First-principles data

* (100)-oriented AlPt₂CaSi surface in P4/nmm, 12.4 Å thick: N12 E_vac − EF 3.65 eV
* (100)-oriented Ga₂Ni₂Ca surface in I4/mmm, 4.1 Å thick: r2SCAN meta-GGA E_vac − EF 2.96 eV
* (100)-oriented GaZn₃Ba surface in I4mm, 9.0 Å thick: DFT-LDA (remark: doubtful) E_vac − EF 3.60 eV
* (110)-oriented AuPt₃ surface in Pmmm, 11.4 Å thick: WC E_vac − EF 5.75 eV
* FeNi2 in P-62m, (10-10) surface, 17.6 Å film: HSE06 hybrid DFT (remark: doubtful: the cells may be in different spin or electronic states, so their differences needn't come from the stated change) E_vac − EF 4.52 eV
* ScTiGe4, (010) film, about 9 Å thick (on the ordered crystal's own axes): DFT (PBEsol) E_vac − EF 4.28 eV
* (112̄0)-oriented SnV₄C₂Se surface in P6̄m2, 4.6 Å thick: DFT (PBEsol) E_vac − EF 4.21 eV
* (010)-oriented FeSb₂ surface in Pnnm, 9.6 Å thick: r²SCAN+rVV10 E_vac − EF 4.87 eV
* (101̄0)-oriented AlNiHf surface in P6̄2m, 11.8 Å thick: v2-sregTM E_vac − EF 4.03 eV
* (101̄0)-oriented Sn₃Pd₂Y₃ surface in P6̄2m, 13.1 Å thick: HSE06 hybrid DFT E_vac − EF 3.57 eV
* Ti2Nb2CN3 in P4/mmm, (110) surface, 4.3 Å film: r2SCAN meta-GGA E_vac − EF 2.97 eV
* (0001)-oriented InZn₂Ba₄ surface in R3̄m, 9.3 Å thick: r2SCAN meta-GGA E_vac − EF 2.18 eV
* (110)-oriented AlMoTi₂ surface in P4/mmm, 13.7 Å thick: HSEsol+SOC E_vac − EF 4.67 eV
* (101̄0)-oriented AlLa₆Te₂ surface in P6̄2m, 22.4 Å thick: r2SCAN meta-GGA E_vac − EF 2.95 eV
* VSe₂, iodine substituting for selenium in a sheet, 4.17% I doping: HLE16 (remark: doubtful) E_vac − EF 6.85 eV
* (001)-oriented AlMo₅Nb₆ surface in Immm, 20.3 Å thick: HSE06 hybrid DFT E_vac − EF 4.83 eV
* (010)-oriented CuNi₃ surface in C2/m, 7.4 Å thick: HISS (remark: doubtful) E_vac − EF 4.23 eV
* (100)-oriented PdLaMgSi₂ surface in I4̄m2, 6.3 Å thick: r²SCAN+D3(BJ)-ATM+SOC E_vac − EF 3.89 eV
* RuI₃ in P3̄1m, 2D sheet, layer count 1: r²SCAN+D3(BJ) E_vac − EF 5.31 eV
* (001)-oriented Ga₅MnSc₆ surface in Immm, 13.9 Å thick: r2SCAN meta-GGA E_vac − EF 3.97 eV
* MoAg₂Br₆, neutral silver monovacancy in a sheet, cell size N_atoms = 36: DFT (PBEsol) E_vac − EF 5.80 eV
* (112̄0)-oriented Cu₆NiCo surface in R3m, 3.7 Å thick: DFT (PBEsol) E_vac − EF 4.49 eV
* (100)-oriented BiTi₂Hf₂Sb surface in I4mm, 7.9 Å thick: r²SCAN+SOC E_vac − EF 3.98 eV
* (101̄1)-oriented Zn₆Mg₆Ca surface in P6/mmm, 4.2 Å thick: GAM E_vac − EF 3.49 eV